DFT results

Formula, Symmetry, Case, Method, Remark, Result
NbRu4Ge3, Pmmm, -, PET-MAD-S 1.6 (machine-learned potential), without LO-TO splitting, highest-frequency Γ mode without LO–TO splitting 237 cm⁻¹
RuTiBa4O8, "Cmmm, No. 65", -, HSE06, -, highest spin magnetic moment among all atomic sites 1.477 μ_B
Cu5Ag2, "C2/c, No. 15", -, r2SCAN, -, D(E) averaged from about 0.4 eV below to about 0.4 eV above E_F 0.290 states/eV per atom
RhFeTi4, "P4/mmm, No. 123", "ε_[110] = -0.5%, uniaxial", LDA, -, calculated VBM–CBM gap 0.00 eV